Computed values

According to r2SCAN+U, Cu$_2$CoO$_4$ (Fd$\bar{3}$m) has an oxygen electric field gradient (EFG) asymmetry parameter of 0.00, an unsigned quadrupole coupling constant (QCC) of O of 1.18 MHz and a highest NQR transition frequency for O of 0.355 MHz.